First-principles data

[r²SCAN with HSE06 band edges] zirconium(IV) oxide (Pca21), Mo_Zr, under the most favourable growth conditions for the dopant, Δμ_Mo = 0 eV and Δμ_Zr = -4.85 eV relative to the elemental phases (remark: not checked against measurements): formation energy with Fermi level at valence band top (charge +2) = -4.40 eV, formation energy with Fermi level at valence band top (charge +1) = -1.92 eV, formation energy with Fermi level at valence band top (charge 0) = 0.82 eV, formation energy with Fermi level at valence band top (charge -1) = 4.76 eV, formation energy with Fermi level at valence band top (charge -2) = 9.71 eV, formation energy with Fermi level at valence band top (charge -3) = 14.73 eV
[r²SCAN+rVV10 with HSE06 band edges] diarsenic triselenide (C2/m), Cu_As, Wyckoff 4i, first shell of 6 Se, mean neighbour distance 2.68 Å, at the chemical-potential limit most favourable to the defect (Cu: -0.33 eV, As: -0.22 eV, zero = pure element) (remark: not checked against measurements): formation energy with Fermi level at valence band top (charge +2) = 0.46 eV, formation energy with Fermi level at valence band top (charge 0) = 0.79 eV, formation energy with Fermi level at valence band top (charge -1) = 1.01 eV, formation energy with Fermi level at valence band top (charge -2) = 1.61 eV, formation energy with Fermi level in mid gap = 0.48 eV
[r²SCAN with HSE06 band edges] rutile titanium(IV) oxide (P42/mnm), Ag_i, under the most favourable growth conditions for the dopant, Δμ_Ag = 0 eV relative to the elemental phase (remark: a lower state may be missing; not checked against measurements): formation energy with Fermi level at valence band top (charge +3) = -1.35 eV
[r²SCAN with HSE06 band edges] B1 magnesium monoxide, Pt_Mg, under the most favourable growth conditions for the dopant, Δμ_Pt = 0 eV and Δμ_Mg = -4.83 eV relative to the elemental phases (remark: not checked against measurements): formation energy with Fermi level at valence band top (charge +2) = -3.37 eV, formation energy with Fermi level at valence band top (charge +1) = -0.64 eV, formation energy with Fermi level at valence band top (charge 0) = 2.70 eV, formation energy with Fermi level at valence band top (charge -1) = 7.69 eV, formation energy with Fermi level at valence band top (charge -2) = 13.20 eV, formation energy with Fermi level in mid gap = 2.63 eV
[r²SCAN with HSE06 band edges + a polaron self-interaction correction] cubic scandium sesquioxide, Zr_Sc, Wyckoff site 8a, coordination number 6 with O ligands, mean distance 2.12 Å, optimal growth conditions for this dopant, elemental-referenced chemical potentials -0.41 eV (Zr) and -1.53 eV (Sc) (remark: not checked against measurements): formation energy with Fermi level at valence band top (charge 0) = 0.72 eV
[r²SCAN with HSE06 band edges] zinc-blende ZnSe (F-43m), Sn on Se's site, in the growth that favours it most, with chemical potentials relative to the elements of 0 eV for Sn and -1.7 eV for Se (remark: not checked against measurements): formation energy with Fermi level at valence band top (charge +2) = 1.09 eV, formation energy with Fermi level at valence band top (charge +1) = 1.49 eV, formation energy with Fermi level at valence band top (charge 0) = 2.41 eV, formation energy with Fermi level at valence band top (charge -2) = 6.42 eV, formation energy with Fermi level in mid gap = 2.41 eV
[r²SCAN+rVV10 with HSE06 band edges] 2H-molybdenum(IV) selenide, O_i, under the most favourable growth conditions for the dopant, Δμ_O = -2.11 eV relative to the elemental phase (remark: a lower state may be missing; not checked against measurements): formation energy with Fermi level at valence band top (charge +2) = 3.04 eV, formation energy with Fermi level at valence band top (charge 0) = 2.17 eV, formation energy with Fermi level at valence band top (charge -1) = 3.49 eV, formation energy with Fermi level in mid gap = 2.17 eV
[r²SCAN with HSE06 band edges] Zn2SnO4 (P4122), Au on Zn's site, on the 4c site with 4 O neighbours at a mean 1.99 Å, in the growth that favours it most, with chemical potentials relative to the elements of 0 eV for Au and -2.18 eV for Zn (remark: a lower state may be missing; an unsure finite-size correction; not checked against measurements): formation energy with Fermi level at valence band top (charge +3) = 1.24 eV
[r²SCAN+rVV10 with HSE06 band edges] 2H-moly disulfide, Li_Mo, under the most favourable growth conditions for the dopant, Δμ_Li = -2.27 eV and Δμ_Mo = -2.97 eV relative to the elemental phases (remark: a lower state may be missing; an unsure finite-size correction; not checked against measurements): formation energy with Fermi level at valence band top (charge -3) = 6.56 eV
[r²SCAN with HSE06 band edges] YAl3N4 (Cm), P on Y's site, an ordered alloy, with chemical potentials relative to the elements of 0 eV for P and 0 eV for Y (remark: not checked against measurements): formation energy with Fermi level at valence band top (charge +2) = -3.58 eV, formation energy with Fermi level at valence band top (charge 0) = 3.43 eV, formation energy with Fermi level in mid gap = 0.13 eV
[r²SCAN with HSE06 band edges] B-ditantalum pentoxide, Re_Ta, under the most favourable growth conditions for the dopant, Δμ_Re = -0.71 eV and Δμ_Ta = -5.53 eV relative to the elemental phases (remark: not checked against measurements): formation energy with Fermi level at valence band top (charge +2) = -4.53 eV, formation energy with Fermi level at valence band top (charge +1) = -2.09 eV, formation energy with Fermi level at valence band top (charge 0) = 0.70 eV, formation energy with Fermi level at valence band top (charge -1) = 3.74 eV, formation energy with Fermi level at valence band top (charge -2) = 7.95 eV, formation energy with Fermi level at valence band top (charge -3) = 12.34 eV
[r²SCAN with HSE06 band edges] o-hafnium(IV) oxide (Pca21), C_Hf, under the most favourable growth conditions for the dopant, Δμ_C = -1.89 eV and Δμ_Hf = -9.15 eV relative to the elemental phases (remark: an unsure finite-size correction; not checked against measurements): formation energy with Fermi level at valence band top (charge -4) = 20.14 eV